TiSeBr(102) surface (P21/m) by r²SCAN+rVV10 -> surface energy 0.30 J/m²
Ag16Al7SiB8NS31 (P1), no spin by B3LYP -> computed band gap 3.24 eV
BiSb3Te6 (R-3m) by r²SCAN+D4 -> magnetic moment 0.00 μB per atom
Tl2Pt2O7 (Fd-3m) by r²SCAN+rVV10 -> shear modulus 94 GPa, Young's modulus 245 GPa
V3Ta3C (Fd-3m) by r2SCAN meta-GGA -> magnetic moment 0.00 μB per atom
MoTaB (Cmcm) by r2SCAN meta-GGA -> shear modulus 178 GPa, Young's modulus 442 GPa
Al2NiGd (Cmcm) by r2SCAN meta-GGA -> volume 18.0 Å³ per atom
In3Te2Se2(10-1) surface (C2/m) by r²SCAN+rVV10 -> surface energy 0.36 J/m²